{"formula": "amorphous GaZnO_x (Ga/Zn = 1/5)", "case": "78 O atoms, sample 6, generated by quenching, no defect introduced", "xc": "DFT-r2SCAN", "remark": "not checked against measurements; a learned potential made the glass", "initial-state σ(ΔE_B) of O 1s across atoms [eV]": 0.33, "minimum initial-state O 1s binding energy shift relative to the mean [eV]": -0.55, "maximum initial-state O 1s binding-energy shift relative to the mean over these atoms [eV]": 0.97}